| crystal | symmetry | method | average plasma frequency [eV] |
|---|---|---|---|
| CoTi₄I₃ | Amm2 | r2SCAN, from the Fermi surface | 1.13 |
| Li₃GaGe₂ | Cmcm | r2SCAN, from the Fermi surface | 5.81 |
| TiNiZn₂ | Fm-3m | r2SCAN, from the Fermi surface | 3.07 |
| IrSi₂ | Fm-3m | r2SCAN+rVV10, from the Fermi surface | 6.57 |
| PoTe | Fm-3m | r2SCAN+rVV10, from the Fermi surface | 11.28 |
| Y6C2O2N | P-3m1 | r2SCAN, from the Fermi surface | 3.14 |
| ScZrTe₃ | Imm2 | r2SCAN, from the Fermi surface | 3.11 |
| Ta₄BTe₄ | Pbam | r2SCAN, from the Fermi surface | 1.59 |
| BaNb₃O₆ | P6₃22 | r2SCAN, from the Fermi surface | 1.99 |
| Po₂Te | P-3m1 | r2SCAN, from the Fermi surface | 7.25 |
| TaMo | Imma | r2SCAN, from the Fermi surface | 6.54 |
| Sc₃SeS₃ | I4₁32 | r2SCAN, from the Fermi surface | 2.53 |
| InAs₂O₆ | P-31m | r2SCAN+rVV10, from the Fermi surface | 2.72 |
| Nb2O3F3 | R-3m | r2SCAN, from the Fermi surface | 3.43 |
| Ga₃Al₄ | R-3m | r2SCAN, from the Fermi surface | 9.39 |
| Tc₄Os₄CN | P-6m2 | r2SCAN, from the Fermi surface | 6.04 |
| Sn₂Te₃ | R-3m | r2SCAN+rVV10, from the Fermi surface | 3.84 |
| Zr3TaC4 | Pm-3m | r2SCAN, from the Fermi surface | 5.03 |
| Hf3ZrN4 | Pm-3m | r2SCAN, from the Fermi surface | 9.06 |
| Cu2GaAl3 | P-4m2 | r2SCAN, from the Fermi surface | 8.00 |
| Sr₇Zr₄Nb₄O₂₄ | R3 | PBEsol, from the Fermi surface | 2.40 |
| NiP | P6₃/mmc | r2SCAN, from the Fermi surface | 6.62 |
| LiSb₂Se₄ | Fd-3m | r2SCAN+rVV10, from the Fermi surface | 2.41 |
| In₃S₄ | Cmmm | r2SCAN, from the Fermi surface | 4.13 |